Simulation summary

Formula & Space group & Case & Method & Oxygen–boron bond distance in the defect center [angstrom] \\
\hline
4H-SiC & P6$_{3}$mc, #186 & substitutional boron on the silicon site adjacent to oxygen at an interstitial site, 0 charge state in 4H, slightly distorted from Cs to C1 symmetry & HSE06 at r2SCAN's lattice & 1.372 \\